| formula | space group | functional | elongation of the Wulff polyhedron | equilibrium morphology flatness | largest {hkl} Wulff area fraction [%] | Wulff-averaged surface energy [J/m^2] | formation energy E_f of 5 nm NPs [eV atom⁻¹] | sphericity of the Wulff shape |
|---|---|---|---|---|---|---|---|---|
| intermetallic Y3Ga | Pm-3m, no. 221 | r²SCAN | 1 | 1 | 40 | 0.947 | -0.056 | 0.96 |